Computed values

DFT-LDA gives HfTiNi2Sn2 (space group P-4m2, no. 115) a ΔH_mix relative to HfNiSn (F-43m) and TiNiSn (F-43m) of 13.59 meV atom⁻¹.